compound	space group	case	functional	result	experiment
monoclinic zinc tin sulfide (Zn9SnS10)	#5	-	r²SCAN	heat of formation -0.90 eV/atom	-
tetragonal Hf3TiPoTe	#99	-	DFT-LDA	shear modulus G 40 GPa; Young's modulus (Y) 97 GPa	-
tetragonal La5CTe4	#87	-	r2SCAN+rVV10	mean atomic volume 31.2 Å³/atom	-
rhombohedral Ta-Mn-Co compound Ta2MnCo3	#166	(11-23) surface	r²SCAN	WF 4.52 eV	-
monoclinic ordered Cs0.5K0.5InF3	#8	-	r2SCAN+rVV10	ε_STH − ε_VBM 2.63 eV; self-trapping energy of the hole polaron 1.23 eV	-
tetragonal NaSiBO4	#82	-	HSE	theoretical E_g 7.92 eV	-
cubic Hf-Ta-Ru compound HfTaRu2	#225	(211) surface	r²SCAN	WF 3.90 eV	-
CsBeSiH5	Pnnm	neutral Si vacancy, Si-rich	r²SCAN	formation energy E_f 0.12 eV	-
tetragonal tantalum pentoxide (Ta2O5)	#139	-	r²SCAN	shear modulus G 75 GPa; Young's modulus (Y) 199 GPa	Ta2O5 (amorphous): Young's modulus = 140 GPa (film); Ta2O5 (phase not stated): shear modulus = 58 GPa (effective C44 of textured sputtered film, surface acoustic waves)
cubic Nb3Sb2Te5	#217	-	r2SCAN+rVV10	theoretical E_g 1.05 eV	-
monoclinic SrZn2(AsO4)2	#14	-	r²SCAN	B_0 63 GPa	-
CsCl-type TiTc	-	-	GGA-PBEsol	magnetic moment per atom 0.00 Bohr magnetons per atom	-
rhombohedral Mn-Co-Al compound MnCo4Al5	#166	(11-23) surface	r²SCAN	specific surface energy 2.18 J/m²	-
tetragonal cesium barium niobium oxide (CsBa4Nb13O22)	#107	-	r²SCAN	Wulff-shape surface energy Σγ_hkl A_hkl/ΣA_hkl 0.38 J/m²; largest {hkl} Wulff area fraction 80 %; flatness of the equilibrium crystal habit 7.78; elongation of the equilibrium crystal habit 1; Wadell sphericity of the Wulff polyhedron 0.49; formation energy E_f of 5 nm NPs -2.604 eV/atom	-
monoclinic Ca2AlAsO6	#14	-	r²SCAN	theoretical E_g 3.52 eV	-
trigonal zinc beryllium telluride (ZnBe3Te4)	#156	(10-10) surface	r2SCAN+rVV10	specific surface energy 0.46 J/m²	-